Computed values

When Ti substituting for Zr (next to 2 Ni and 10 Si) in Zr2NiSi3 [Fmmm] (1 in 8) is calculated with r²SCAN, the lattice constant a is 7.342 Å, the unit cell dimension b is 7.688 Å, the cell parameter along the c axis is 13.32 Å, the avg. dopant–NN distance (12 neighbors) is 2.879 Å and the change in average atomic volume is -1.095 %. When W4Se5Te3 [Cm] is calculated with r2SCAN+D3(BJ), the lattice constant a is 27.77 Å, the unit cell dimension b is 3.385 Å, the cell parameter along the c axis is 5.845 Å and the angle between the a and c axes of the conventional cell is 101.0 degrees. We ran r²SCAN on a titanium substitutional on tin in a sheet of SnZrHfS6 (1 out of 4) and found that its lattice constant a is 6.338 Å, its separation of the outermost nuclei along the surface normal is 2.909 Å, its avg. dopant–NN distance (6 neighbors) is 2.460 Å and its ΔA_atom/A_atom is -1.117 %. When AuRh2La2 [P4/mbm] is calculated with r²SCAN, the lattice constant a is 7.509 Å and the cell parameter along the c axis is 3.947 Å. When a thallium substitutional on tin (site 1 of 2) in SnCdO2 [P2_1/m] (1 out of 8) is calculated with r2SCAN+D3(BJ), the lattice constant a is 6.072 Å, the unit cell dimension b is 5.634 Å, the cell parameter along the c axis is 7.699 Å, the avg. dopant–NN distance (4 neighbors) is 2.556 Å and the change in average atomic volume is 0.384 %. We ran r2SCAN+D3(BJ) on N substituting for S (next to 2 Mo and 1 Nb) in NbMo3S3Se5 [Cm] (1 in 6) and found that its lattice constant a is 26.18 Å, its unit cell dimension b is 3.284 Å, its cell parameter along the c axis is 5.664 Å, its avg. dopant–NN distance (3 neighbors) is 1.984 Å and its change in average atomic volume is 0.035 %. When Fe2LiNaP2 [P4mm] is calculated with r²SCAN, the lattice constant a is 3.716 Å and the cell parameter along the c axis is 6.441 Å. We ran r²SCAN on Mg substituting for Co in Heusler NbCo2Al [Fm-3m] (1 in 16) and found that its lattice constant a is 5.963 Å, its avg. dopant–NN distance (8 neighbors) is 2.655 Å and its change in average atomic volume is 1.665 %.